Computed values

Cl substituting for Cu at the coincidence interface of Al-terminated θ-CuAl2(001) with Ti(0001), one solute atom per 1.08 nm², matched at 3:15 surface cells, rotated by 15°, Ti strained by 0.1% and -3.6% by r2SCAN meta-GGA (remark: not checked against measurements; an idealized interface, with no sites tried inside the Ti; the partner has distorted; the host has moments that may be an artifact; the interface was relaxed in a higher electronic state; the conductor would break within itself first) -> free-surface segregation energy (substitutional, bulk CuAl2 reference, solute on the CuAl2 fracture face, negative = binding) -3.13 eV
Cu substituting for Al at the metastable form of the coincidence interface of Al-terminated θ-CuAl2(001) with N-terminated WC-type TaN(0001), one antisite atom per 1.08 nm², matched at 3:15 surface cells, rotated by 15°, TaN strained by 0.1% and -3.7% by r2SCAN meta-GGA (remark: not checked against measurements; an idealized interface, with no sites tried inside the TaN; the clean interface may be only metastable; a lower structure may exist; the fracture surfaces are metastable; a lower, rearranged form isn't counted; the conductor would break within itself first) -> free-surface segregation energy of an antisite atom in CuAl2, segregated to the CuAl2 fracture surface (negative if bound) -0.70 eV